Computed values

Task: estimate the r2SCAN+rVV10 on rescaled rev-vdW-DF2 geometries result for TiN(100) with Mn in place of one Ti atom 2.2 Å below the surface (remark: the same calculation in rev-vdW-DF2 missed its lab check on pure metals).
Answer: substitution energy E_sub (references: gas-phase Mn atom, bulk solid Ti) -0.69 eV and segregation energy ΔE_seg referenced to a like site 4.2 Å beneath the surface (negative values favour this site) -0.16 eV